Computed values

According to DFT-r2SCAN, polar orthorhombic (Pca21) ZrO2 with La on 6.25% of the cation sites, compensating vacancies on 1.56% of the O sites and uncompensated vacancies on 1.56% of the O sites (stress-free, one quasi-random Zr30La2O62 cell) (remark: not checked against measurements; the gap is narrow, which makes responses unsure) has a Hill-averaged bulk modulus of 187 GPa and a Hill-averaged shear modulus of 94 GPa.
At the r²SCAN+rVV10 level, P42/nmc ZrO2 containing 6.25 cation% Gd, 3.12 cation% Ce and compensating vacancies on 1.56% of O sites (no applied stress, one SQS realization with cell contents Zr29Gd2CeO63) (remark: not checked against measurements) shows a Hill-averaged bulk modulus of 195 GPa and a Hill-averaged shear modulus of 59 GPa.
According to r²SCAN+rVV10, monoclinic (P21/c) Hf0.5Zr0.5O2 with N on 1.56% of the anion sites and F on 1.56% of the anion sites (no applied stress, one SQS realization with cell contents Hf16Zr16O62NF) (remark: not checked against measurements) has a Hill-averaged bulk modulus of 188 GPa and a Hill-averaged shear modulus of 98 GPa.
At the DFT-HSE06 level, Pca2₁ Hf0.5Zr0.5O2 with Al on 3.12% and Ta on 3.12% of the cation sites (no applied stress, one SQS realization with cell contents Hf15Zr15AlTaO64) (remark: not checked against measurements) shows a Hill-averaged bulk modulus of 202 GPa and a Hill-averaged shear modulus of 108 GPa.
According to r²SCAN+rVV10, Pca2₁ Hf0.5Zr0.5O2 with Gd on 3.12% and Ta on 3.12% of the cation sites (no applied stress, one SQS realization with cell contents Hf15Zr15GdTaO64) (remark: not checked against measurements) has a Hill-averaged bulk modulus of 215 GPa and a Hill-averaged shear modulus of 113 GPa.
According to r²SCAN+rVV10, polar orthorhombic (Pca21) Hf0.5Zr0.5O2 with Te on 12.5% of the cation sites (no applied stress, one SQS realization with cell contents Hf14Zr14Te4O64) (remark: not checked against measurements) has a Hill-averaged bulk modulus of 204 GPa and a Hill-averaged shear modulus of 104 GPa.
According to r²SCAN+rVV10, vacancy-compensated Yb-doped Pca2₁ HfO2, Yb on 12.5% of cation sites and vacancies on 3.12% of O sites (no applied stress, one SQS realization with cell contents Hf28Yb4O62) (remark: not checked against measurements) has a Hill-averaged bulk modulus of 216 GPa and a Hill-averaged shear modulus of 95 GPa.
At the DFT-r2SCAN level, yttrium- and titanium-doped Pca2_1 ZrO2 with the two dopants on 12.5% and 6.25% of the cation sites respectively and 3.12% of the O sites vacant for charge compensation (no applied stress, one SQS realization with cell contents Zr26Y4Ti2O62) (remark: not checked against measurements; the polar phase is strongly distorted) shows a Hill-averaged bulk modulus of 200 GPa and a Hill-averaged shear modulus of 86 GPa.
According to DFT-PBEsol, vacancy-compensated Sb-doped Pca2₁ ZrO2, Sb on 6.25% of cation sites and vacancies on 1.56% of O sites (no applied stress, one SQS realization with cell contents Zr30Sb2O63) (remark: not checked against measurements) has a Hill-averaged bulk modulus of 191 GPa and a Hill-averaged shear modulus of 95 GPa.
According to r²SCAN+rVV10, vacancy-compensated Sc-doped Pca2₁ Hf0.5Zr0.5O2, Sc on 6.25% of cation sites and vacancies on 1.56% of O sites (no applied stress, one SQS realization with cell contents Hf15Zr15Sc2O63) (remark: not checked against measurements) has a Hill-averaged bulk modulus of 218 GPa and a Hill-averaged shear modulus of 108 GPa.
At the r²SCAN+rVV10 level, vacancy-compensated Cd-doped Pca2₁ HfO2, Cd on 9.38% of cation sites and vacancies on 4.69% of O sites (no applied stress, one SQS realization with cell contents Hf29Cd3O61) (remark: not checked against measurements) shows a Hill-averaged bulk modulus of 211 GPa and a Hill-averaged shear modulus of 87 GPa.
According to r²SCAN+rVV10, Si/Sn co-substituted ZrO2 (monoclinic, P21/c) with cation fractions of 6.25% and 6.25%, respectively (no applied stress, one SQS realization with cell contents Zr28Si2Sn2O64) (remark: not checked against measurements; the monoclinic phase is strongly distorted; a more distorted form of the stress-free monoclinic phase is lower) has a Hill-averaged bulk modulus of 193 GPa and a Hill-averaged shear modulus of 81 GPa.
At the r²SCAN+rVV10 level, Ga-doped monoclinic ZrO2 (P21/c) with Ga on 6.25% of cation sites and charge-compensating vacancies on 1.56% of O sites (no applied stress, one SQS realization with cell contents Zr30Ga2O63) (remark: not checked against measurements) shows a Hill-averaged bulk modulus of 181 GPa and a Hill-averaged shear modulus of 83 GPa.
At the r²SCAN+rVV10 level, HfO2 in the tetragonal P42/nmc phase with 12.5% lanthanum and 12.5% niobium substitution on the cation sublattice (no applied stress, one SQS realization with cell contents Hf24La4Nb4O64) (remark: not checked against measurements; the tetragonal cell is distorted, and is tetragonal only on average) shows a Hill-averaged bulk modulus of 181 GPa and a Hill-averaged shear modulus of 40 GPa.
At the DFT-PBEsol level, gadolinium- and titanium-doped Pca2_1 ZrO2 with the two dopants on 6.25% and 3.12% of the cation sites respectively and 1.56% of the O sites vacant for charge compensation (no applied stress, one SQS realization with cell contents Zr29Gd2TiO63) (remark: not checked against measurements; uncertain, as one strain is very soft) shows a Hill-averaged bulk modulus of 200 GPa and a Hill-averaged shear modulus of 92 GPa.
At the r²SCAN+rVV10 level, polar orthorhombic (Pca21) Hf0.5Zr0.5O2 with Ce on 25% of the cation sites (stress-free, one quasi-random Hf12Zr12Ce8O64 cell) (remark: not checked against measurements) shows a Hill-averaged bulk modulus of 215 GPa and a Hill-averaged shear modulus of 93 GPa.